Computed values

We ran r2SCAN+rVV10 with HSE06 band edges on a rhombohedral Ge4As2Te7(0001)/rhombohedral AlF3(01-12) junction (remark: this method missed its lab check) and found that its CBM of Ge4As2Te7 relative to AlF3 is -1.71 eV.